Computed values

Compound & System & Theory & Remark & Result \\
\hline
(2×1)-reconstructed Si(100) carrying one Cl on every dimer atom & etch step (*Si)2(*SiCl)GeCl + HCl(g) → (*Si)2GeCl2 + *SiHCl (HCl breaking the Ge-Si dimer bond; Ge in place of the reacting Si atom), lateral cell area of 1.18 nm² & rev-vdW-DF2//r²SCAN+rVV10 & not checked against measurements & ΔE$_{ads}$ before reaction (negative if bound) -0.17 eV; energy change from the separated reactants to the product 0.32 eV \\
(101)-oriented α-cristobalite SiO$_{2}$ with 4.9 single surface silanol groups per square nanometer & etch step (*O)3ZrF + HF(g) → (*O)2ZrF2···*OH (HF adding across the Zr-O back bond; Zr in place of the reacting Si atom), periodic slab with a lateral area of 1.63 nm² & HSE06-D3(BJ)//r²SCAN+rVV10 with a ωB97M-V cluster correction & not checked against measurements; a lower adsorbed state, with the proton already passed, may exist & ΔE$_{ads}$ prior to reaction (< 0 when bound) -0.86 eV \\